DFT results

r2SCAN+rVV10 predicts that a surface Rh atom (bonded to 9 Rh, and to F of the adsorbate; 0.1 Å above the adsorbate-free surface's top heavy atom; one of 3 alike) beside intact adsorbed WF6 on pristine Rh(111) (coverage 1.01 per nm²) has a min. Rh-Rh bond distance of 2.64 Å, a longest Rh–Rh bond length of 2.73 Å and a length of the Rh-F bond to the adsorbed species of 2.17 Å.